Simulation summary

formula; space group; system; method; remark; ΔE_sub [eV]
trigonal InSnSb; P3m1, #156; substitutional Mg impurity at the In site, 1 of 9 replaced; r2SCAN+rVV10; doubtful: it includes the strain energy of another functional's geometry; -0.19